DFT results

DFT (PBEsol) gives Au2InSn (R3m, No. 160) (remark: without LO-TO splitting) a highest optical phonon frequency at Γ of 141 cm⁻¹.
SevenNet-0 (machine-learned potential) gives HfNb5C4 (C2/m) (remark: without LO-TO splitting) a highest optical phonon frequency at Γ of 639 cm⁻¹.
DFT (PBEsol) gives IrMgO4 (P2_1/c, No. 14) (remark: without LO-TO splitting) a highest optical phonon frequency at Γ of 734 cm⁻¹.
DFT (PBEsol) predicts that Ni5Si (P-62m, No. 189) (remark: without LO-TO splitting) has a highest optical phonon frequency at Γ of 336 cm⁻¹.
PET-MAD-S 1.6 (machine-learned potential) gives Mo2V (Cmcm, No. 63) (remark: without LO-TO splitting) a highest optical phonon frequency at Γ of 261 cm⁻¹.
DFT (PBEsol) predicts that Y2Pt2Bi (P4/mbm) (remark: without LO-TO splitting) has a highest optical phonon frequency at Γ of 181 cm⁻¹.
PET-OMAD-S (machine-learned potential) predicts that Mg5La6Ag (Cmmm) (remark: doubtful: it relaxed to a cell whose proportions differ from the given one's by over 8%; without LO-TO splitting) has a highest optical phonon frequency at Γ of 211 cm⁻¹.
SevenNet-l3i5 (machine-learned potential) predicts that AlNNbTi (P-6m2, No. 187) (remark: without LO-TO splitting) has a highest optical phonon frequency at Γ of 595 cm⁻¹.